Formula & Case & Functional & Remark & Result \\
\hline
elementary step cyclo[C(CHCH3)CHCHCHCHCH]* → cyclo[C(CHCH2)CHCHCHCHCH]* + H* on the Ru(10-11) surface & - & rev-vdW-DF2 & this method missed its lab check & activation barrier from the adsorbed reactant 0.36 eV \\
the reaction CH3CH2OH* → CH2CH2OH* + H* on Rh(111) precovered with 9.9 CO per nm² & 1.01 nm² cell & RPBE//rev-vdW-DF2 & the reactant is unbound in this method, so this means little & activation barrier from the adsorbed reactant 1.69 eV \\
the reaction Mo(HCl)NCl2* → MoNCl2* + HCl* on Mo/N-terminated β-Mo2N(001) & - & r2SCAN+rVV10//rev-vdW-DF2 & the same calculation in rev-vdW-DF2 missed its lab check; a bond is so stretched that an adsorbate may be little more than its pieces & activation barrier from the adsorbed reactant 0.11 eV \\
loss of one H atom from adsorbed CH2CH(CH2)O to the Mo(111) surface, leaving CH2CH(CH)O* and H* & - & r2SCAN+rVV10//rev-vdW-DF2 & the same calculation in rev-vdW-DF2 missed its lab check & activation barrier from the adsorbed reactant 0.68 eV \\
surface reaction Ti(CH3)I3(a) → TiI3(a) + CH3(a) over Al-terminated TiAl(110) (γ phase) & - & r2SCAN+rVV10//rev-vdW-DF2 & the same calculation in rev-vdW-DF2 missed its lab check; the energy of spin polarization is rev-vdW-DF2's; the slab's lower magnetic state isn't used & activation barrier from the adsorbed reactant 0.57 eV \\
the reaction AlHI* → AlI* + H* on Al/Ni-terminated NiAl(110) & - & rev-vdW-DF2 & this method missed its lab check & activation barrier from the adsorbed reactant 0.06 eV \\
the reaction CH3C(CH)N* → CH3CN* + CH* on W(110) & - & RPBE//rev-vdW-DF2 & - & activation barrier from the adsorbed reactant 0.71 eV \\
the reaction SiI2CH2CHCH2* → CH2CHCH2* + SiI2* on Ni-terminated δ-Ni2Si(100) (axes b < a < c) & - & rev-vdW-DF2 & this method missed its lab check & activation barrier from the adsorbed reactant 0.90 eV \\
CHCN* → CH* + CN* on N/Ti-terminated TiN(100) & - & rev-vdW-DF2 & this method missed its lab check & activation barrier from the adsorbed reactant 2.09 eV \\
ligand dissociation step Ir(acac)(CO)(ad) → acac(ad) + Ir(CO)(ad) on the (211) facet of Ir & acac: acetylacetonate & optB88-vdW//rev-vdW-DF2 & the same calculation in rev-vdW-DF2 missed its lab check; the barrier may be too low, as DFT didn't follow the whole path & activation barrier from the adsorbed reactant 0.32 eV \\
dissociation of adsorbed CH2NH into adsorbed CHNH and H on the Co/Si-terminated CoSi2(110) surface & - & rev-vdW-DF2 & this method missed its lab check & activation barrier from the adsorbed reactant 0.61 eV; energy of the transition state relative to the gas-phase reactant -1.33 eV \\
reaction AlH(N(CH3)2)2* → AlH(N(CH3)2)* + N(CH3)2* on Al-terminated θ-CuAl2(001) & - & r2SCAN+rVV10//rev-vdW-DF2 & the same calculation in rev-vdW-DF2 missed its lab check & activation barrier from the adsorbed reactant 0.65 eV; energy of the transition state relative to the gas-phase reactant -2.30 eV \\
the reaction NbI3* → NbI2* + I* on Si-terminated NbSi2(10-12) & - & rev-vdW-DF2 & this method missed its lab check; the surface itself rearranges & activation barrier from the adsorbed reactant 0.22 eV \\
CHCHC* → CCHC* + H* on the Si/Ti-terminated C54-TiSi2(131) surface (lattice parameters a < b < c) & - & RPBE//rev-vdW-DF2 & - & activation barrier from the adsorbed reactant 1.03 eV \\
SiI* → I* + Si* on Si-terminated PtSi(011) (b < a < c setting) & - & r2SCAN+rVV10//rev-vdW-DF2 & the same calculation in rev-vdW-DF2 missed its lab check & activation barrier from the adsorbed reactant 0.09 eV \\
TaN(10-11) surface reaction Ta(NH)I* → TaNI* + H* (ε phase, N-terminated slab) & - & optB88-vdW//rev-vdW-DF2 & the same calculation in rev-vdW-DF2 missed its lab check & activation barrier from the adsorbed reactant 0.89 eV \\
reaction acac* → CH3C(CH)O* + CH3CO* on Ni/Si-terminated NiSi(111) & acac: acetylacetonate & r2SCAN+rVV10//rev-vdW-DF2 & the same calculation in rev-vdW-DF2 missed its lab check; the barrier may be too low, as DFT didn't follow the whole path & activation barrier from the adsorbed reactant 0.79 eV \\
reaction Mo(N(CH3)2)* → Mo(CH3NCH2)* + H* on Si-terminated tetragonal MoSi2(112) & - & RPBE//rev-vdW-DF2 & the barrier may be too low, as DFT didn't follow the whole path & activation barrier from the adsorbed reactant 0.61 eV \\
elementary step SiCl2OH* + * → SiClOH* + Cl* on tetragonal WSi2(112) with Si termination & - & rev-vdW-DF2 & this method missed its lab check; the saddle is mainly another motion than the bond's breaking & activation barrier from the adsorbed reactant 0.28 eV \\
reaction N2* → 2 N* on Si-terminated HfSi(210) (axes b < c < a) & - & rev-vdW-DF2 & this method missed its lab check & activation barrier from the adsorbed reactant 0.74 eV; energy of the transition state relative to the gas-phase reactant 0.02 eV \\